* amorphous Al2O3 with 7.2 OH per nm², surface O atom (bonded to 3 Al; 3.8 Å below the adsorbate-free surface's top heavy atom) beside reacted InMe3 (split into C2H6In (on O) and CH3 (on Al)), coverage 0.90 per nm²: r2SCAN ΔSCF on r2SCAN+rVV10 geometries (remark: its lab check passed, but had no case like this; one small patch, and a learned potential made the glass; the surface is metastable, as it has a lower form; other products may be lower) O 1s XPS binding energy referred to the vacuum level of the surface before adsorption and calibrated to a single measured peak 535.77 eV, ΔEB(O 1s) relative to the substrate line -0.26 eV, initial-state part of BE(O 1s) − BE(substrate O 1s) -0.18 eV, final-state component of the O 1s CLS (referenced to the substrate line) -0.08 eV